Simulation summary

Formula; Symmetry; Method; Remark; Result
Pa2Te; P4/nmm; r2SCAN, intrinsic part, bands filled at 300 K; -; "spin Hall conductivity in r2SCAN with the spin along its own flow 273 ħ/e S/cm; spin Hall conductivity in r2SCAN 56 ħ/e S/cm"
CaGa2N2; P63/mmc; HSE06 hybrid DFT; -; "complexity factor of the holes in HSE06 2.4; hole mass in HSE06, in the lightest direction 0.16 mₑ; hole mass in HSE06, in the heaviest direction 1.61 mₑ; least vertical distance from the holes' band to the next, near its edge, in HSE06 1.12 eV; assured complexity factor of the holes in HSE06 2.4; assured density-of-states mass of the holes in HSE06 0.72 mₑ"
SiTe4; P-4; r2SCAN+rVV10; -; calculated band gap 0.11 eV
ordered Dy2MgHf0.5Zr0.5O6; P-1; r2SCAN+rVV10; 4f moments left out; magnetic moment 0.00 μB per atom